According to r2SCAN ΔSCF, Ta_i in m-HfO2 (charge +3, atom: Hf with 7 O at 2.03 to 2.33 Å and 1 Ta at 2.52 Å, 2.5 Å from the defect) (remark: such values missed their lab check, which had only other elements; the ground state's spin is unsure; the frozen core may make Hf's shifts 10 to 20% too large; less sure, as charge may have moved towards the hole) has a change in hafnium 4f binding energy from its perfect-crystal value of -0.82 eV and a final-state term of the Hf 4f CLS (referenced to the defect-free bulk) of -0.55 eV.